First-principles data

Si(100)-(2×1), with one H on each dimer atom, O atom (in CO; bonded to C) of reacted CO (inserted into a surface Si-Si bond), coverage 0.85 per nm²
functional: r2SCAN on r2SCAN+rVV10 geometries
remark: other products may be lower
ground-state QTAIM charge of O: -1.09 e

hydroxylated wurtzite ZnO(0001) surface with 5.6 OH per nm² in bridge sites, surface O atom (bonded to H and 3 Zn; level with the surface's top heavy atom; one of 6 alike)
functional: r2SCAN ΔSCF on r2SCAN+rVV10 geometries
remark: the slab has an unscreened polarization field; the slab's own field lowers the top's lines by roughly 0.2 eV against the substrate's
oxygen 1s core-electron binding energy shift (ΔCEBE) from the same level in the substrate: 1.36 eV
initial-state part of BE(O 1s) − BE(substrate O 1s): 0.35 eV

gaseous SiFClI, name: chlorofluoroiodosilyl radical
functional: ωB97X-D3(BJ)
Si partial atomic charge (Hirshfeld): 0.32 e
F partial atomic charge (Hirshfeld): -0.19 e
Cl partial atomic charge (Hirshfeld): -0.10 e
I partial atomic charge (Hirshfeld): -0.03 e
Hirshfeld spin population on the Si atom: 0.65
Hirshfeld spin population on the F atom: 0.06

non-crystalline SiCN hydrogenated to 39 at.% H (cell formula Si36N22C28H54), one H2O molecule, bottleneck site of one cell, centred 1.92 Å from the nearest atom of the original gas-free glass, encircled by 13 Si, 10 C and 3 N ring atoms, nearest contact hydrogen to hydrogen at 1.95 Å
functional: r2SCAN on r2SCAN+rVV10 geometries
remark: not checked against measurements; the glass is a bond-switching model; for the intact gas, which may also react with the glass
activation energy for permeation, from the gas phase to the top of the easiest path through the glass: 0.31 eV
diffusion activation energy E_D (maximum along the most favourable pathway through the glass, measured from the most stable site): 0.71 eV

regular Si-O bond near the interface of SiO2 on Si0.75Ge0.25(001) strained to Si, 0.6 Å into the Si0.75Ge0.25 from interface 1, total charge 0, reaction: Si-O + H2O → Si-OH + H-O
functional: RPBE
remark: one path at one site in one model; the products have a lower arrangement; not checked against measurements
barrier height for the reverse reaction: 0.15 eV
ΔE_rxn: 1.39 eV

single Ga atom on freestanding 1H-WSe2 monolayer with an Se divacancy formed by removing the top and bottom Se atoms of one column, adsorbed state, 79-atom supercell of the sheet
functional: HSE06+rVV10 on r2SCAN+rVV10 geometries
highest occupied level relative to vacuum on the atom side: -4.95 eV
energy of the lowest unoccupied state referenced to the atom-side vacuum level: -4.15 eV

polar Pca2₁ phase of HfO2 with 6.25 cat.% Y and compensating vacancies on 1.56% of O sites, coherently strained (001) film, +3% biaxial, disorder represented by one Hf30Y2O63 quasirandom cell, single ferroelectric domain, 1-axis long, 3-axis parallel to the fluorite-referenced polarization
functional: r2SCAN+rVV10
remark: not checked against measurements
substrate-clamped piezoelectric constant d33,f in the out-of-plane direction: -8.26 pm/V

a-SiO2 with a surface OH coverage of 4.1 per nm², hexafluoroacetylacetone (enol) adsorbed, 1.45 nm² periodic slab model
functional: ωB97M-V//r2SCAN+rVV10
remark: not checked against measurements; one patch of a glass that a learned potential made; the slab has a lower form
molecular ΔE_ads (negative for binding): -0.91 eV

Ne + Ba system (two neutral atoms in free space), lowest state identified, atoms colliding head-on, vs. initial relative kinetic energy
functional: scalar-relativistic r2SCAN
remark: not checked against measurements
r_min(E = 1 eV): 2.208 Å
r_min(E = 3 eV): 1.924 Å
r_min(E = 10 eV): 1.602 Å
r_min(E = 30 eV): 1.288 Å
r_min(E = 100 eV): 0.982 Å
r_min(E = 300 eV): 0.751 Å

rutile magnesium fluoride (P42/mnm, No. 136), N dopant on a F site
functional: DFT (r2SCAN)
Bader charge of the N atom in charge state +3: 0.65 e
Bader charge of the N atom in charge state +2: 0.06 e
Bader charge of the N atom in charge state +1: -0.39 e
Bader charge of the N atom in charge state 0: -0.86 e
Bader charge of the N atom in charge state -1: -1.60 e
Bader charge of the N atom in charge state -2: -2.33 e

clean (111) surface of rhodium, surface Rh atom (bonded to 9 Rh, and to C of the adsorbate; level with the adsorbate-free surface's top heavy atom; one of 3 alike) beside the adsorbed product of the step InMe3 → InMe2* + Me*, at a coverage of 1.01/nm²
functional: r2SCAN on r2SCAN+rVV10 geometries
remark: the product may have lower forms
ground-state QTAIM charge of Rh: 0.05 e
net Bader charge of the core-ionized rhodium atom, core-hole charge included: -0.07 e

anatase TiO2 (I41/amd), Mg on Ti's site
functional: G0W0@r2SCAN + r2SCAN relaxation energies
remark: the host's gap is unsure; the carriers probably lie mostly on the host's atoms; not converged with the cell's size; not checked against measurements
transition level ε(2+/+) measured from the VBM: 0.98 eV

W-substituted β-Ga2O3 (C2/m, W on Ga sites, W/(W+Ga) = 4.17 at.%, 1.6×10²¹ cm⁻³), r2SCAN cell dimensions of the dopant-free crystal, periodic neutral dopants on 6-coordinate sites with O ligands, local point group m, spin-orbit effects excluded
functional: HSE06 on r2SCAN geometries
remark: not checked against measurements
computed mean energy of the second-lowest majority-spin W d level in the gap (above the valence band edge): 3.86 eV
computed bottom of the second-lowest majority-spin W d level in the gap (above the valence band edge): 3.82 eV
computed top of the second-lowest majority-spin W d level in the gap (above the valence band edge): 3.89 eV
filling of the second-lowest majority-spin W d level in the gap: 100 %
share on W of the second-lowest majority-spin W d level in the gap: 79 %

the gas-phase silylation RhCl(CO)2 + SiH4 → Rh(SiH3)(CO)2 + HCl
functional: ωB97X-D3(BJ)
d(Rh-Cl) for the reacting bond of reactant 1: 2.24 Å
BO_Mayer(Rh–Cl) of the reacting bond in reactant 1: 0.84
Hirshfeld charge of Rh in the first reactant: 0.27 e
second reactant's reacting H–Si bond length: 1.48 Å
H–Si Mayer bond order in the second reactant (reacting bond): 0.96

loss of F⁺ from gas-phase TiHF⁺ leaving neutral TiH
functional: ωB97M-V//ωB97X-D3(BJ)
remark: not checked against measurements
dissociation energy (T = 0 K): 16.15 eV

trinickel silicide (Pm-3m, No. 221), oxygen trapped by the nickel vacancy, 1 Si and 2 Ni around the O atom, energy to form the vacancy counted, O2 gas as the O source, removed Ni placed in a pure Ni reservoir
functional: DFT (r2SCAN)
remark: not checked against measurements
solution energy E_sol excluding zero-point energy: 1.13 eV
solution energy E_sol including zero-point energy: 1.16 eV